DFT results

We ran HSE06 on a near-interface hydrogen interstitial in a-Al2O3/bixbyite-In2O3(001) (0.9 Å into the bixbyite In2O3 from interface 1, bonded to 1 O at charge +1, bonded to 1 Al + 1 In at charge -1) (remark: one site in one model; a metastable level; this method missed its lab check; includes rebonding) and found that its vertical level above valence band of bixbyite In2O3 (charge 0 to -1) is 3.33 eV, its relaxation energy after the vertical transition (charge 0 to -1) is 1.47 eV, its vertical level above valence band of bixbyite In2O3 (charge -1 to 0) is 0.53 eV, its relaxation energy after the vertical transition (charge -1 to 0) is 1.34 eV and its mass-weighted displacement ΔQ between the charge states (0/-1) is 6.8 amu^½ Å.